DFT results

Compound  Case  Functional  Remark  Distance from Ga to its nearest bonded C neighbour [Å]  Longest Ga–C bond length [Å]  d<sub>min</sub>(Ga_ads–O_surf) [Å]  Longest Ga–O bond length to the surface [Å]  Height relative to the topmost heavy atom of the surface before adsorption [Å]
hydroxylated ZnO(10-10) surface of wurtzite with 3.0 terminal OH, 3.0 bridging OH and 3.0 H<sub>2</sub>O molecules per nm²  Ga atom (in C2H6Ga; bonded to 2 C, and to 2 O of the surface) of the adsorbed product of the step O-H* + GaMe3 → O-GaMe2* + CH4, adsorption density 0.75 nm⁻²  r2SCAN+rVV10  the product may have lower forms  1.95  1.96  1.91  2.02  1.3